First-principles data

r²SCAN predicts that Cu₅Al₃ intermetallic [No. 65] has a volume per atom of 12 Å^3/atom.